DFT results

compound, functional, remark, Γ-point TO mode frequency [cm-1]
3R-LaCuO2, DFT-HSE06, the highest polar mode's, 607